First-principles data

crystal  symmetry  system  method  remark  result  experiment
HfTaNb4B8  C2/m  +0.75% biaxial strain in the (001) plane  PET-MAD-S 1.6 (machine-learned potential)  -  volume 10.8 Å³ per atom  -
tetragonal Cr2Ta3  I4/mmm, #139  ε_biax = +2.4% in the (001) plane  BEEF-vdW  -  volume 16.0 Å³ per atom  -
orthorhombic AlCu2Rh2Ti3  Pmm2, #25  ε_biax = +2.4% in the (001) plane  HSE06  -  density of states within about 0.2 eV of the Fermi level 0.487 states/eV per atom  -
trigonal ordered Al0.875In0.125N  P-3m1, #164  -  r²SCAN  -  density 4.782 g/cm³; mean distance to the nearest neighbour 2.030 Å; lattice constant a 5.792 Å; lattice constant c 4.969 Å; mean distance from the N site to its 6 nearest neighbours 2.085 Å  -
trigonal Au5In2Sn2  P-3m1, #164  -  HSE06  -  calculated band gap 0.00 eV  -
trigonal NbS2Se4W2  P3m1, #156  -  rev-vdW-DF2  -  volume 20.6 Å³ per atom  -
TaCo2  Fd-3m  -4.5% uniaxial strain along [111]  PBEsol  -  magnetic moment 0.20 μB per atom  -
InGa4As3Sb2  Imm2  -  MACE-MPA-0 (machine-learned potential)  -  lowest optical phonon at the zone centre (negative if imaginary) 43.76 cm⁻¹  -
tetragonal Ag2BeGeO4  I-4, #82  -  r²SCAN  -  volume 11.8 Å³ per atom  -
Ge2SnC2  Imm2  -  LDA  -  calculated band gap 0.00 eV  -
monoclinic Ag7Pt  C2/m, #12  -  r2SCAN+rVV10  -  formation energy -0.01 eV per atom  -
triclinic ordered In0.5Ga0.5VO4  P-1, #2  -  PBEsol  -  calculated smallest direct gap 1.973 eV  -
monoclinic Co6Rh  C2/m, #12  -  PBEsol  -  formation energy 0.05 eV per atom  -
orthorhombic AuCu2Pd6Sn3  Pmmm, #47  (010) plane strained biaxially by -2.25%, remaining dimensions unchanged  r2SCAN+SOC  -  density of states within about 0.4 eV of the Fermi level 0.417 states/eV per atom  -
cinnabar HgTe  -  -  r²SCAN  -  calculated band gap 0.89 eV  HgTe (zincblende, F-43m): band gap = 0.0 eV (298 K, zero-gap, direct)
Ag2HfS2Se  C2/m  +1% uniaxial strain along [010]  PET-OMat-S (machine-learned potential)  -  volume 23.8 Å³ per atom  -
Sr2LaTaO6  R-3  -  TASK  -  onset of strong absorption (10 per μm) 5.736 eV; reflectance at 589 nm 10.01 %; refractive index at 589 nm 1.926; extinction coefficient at 589 nm 0.000; refractive index at 193 nm 2.647; extinction coefficient at 193 nm 0.964  -
hexagonal NiO3Sr  -  uniaxially strained by +3% along [1-100], zero transverse strain  HSE06  -  calculated smallest direct gap 3.287 eV; hole mass (harmonic mean over directions) 2.241 m_e; energy relative to the unstrained cell 5.683 meV/atom; uniaxial stress, positive in tension 4.877 GPa  -
tetragonal Hf4Ru5Zn  P4/mmm, #123  -  vdW-DF3-opt1  -  formation energy -0.66 eV per atom  -
tetragonal InSnTe2  P4/mmm, #123  -  RPA@PBEsol  doubtful: it includes the strain energy of another functional's geometry  formation energy -0.30 eV per atom  -
orthorhombic Pb3Se2Te3Zn2  Immm, #71  -  PBEsol  -  formation energy -0.30 eV per atom  -
alpha-Na2O4U  -  sheared by +4.5% between the [100] and [010] axes  PBEsol  -  energy relative to the unstrained cell 2.408 meV/atom; shear stress 1.237 GPa  -
Al5BP6  C2/m  -  SevenNet-0 (machine-learned potential)  -  shear modulus (Hill average) 71.82 GPa; Young's modulus (Hill average) 172.4 GPa; Poisson's ratio (Hill average) 0.200; longitudinal speed of sound in a polycrystal 7.999 km/s; transverse speed of sound in a polycrystal 4.899 km/s; elastic Debye temperature 648.2 K  -
trigonal NSc2Ti6  P-3m1, #164  -  LDA  doubtful: it includes the strain energy of another functional's geometry  formation energy -0.46 eV per atom  -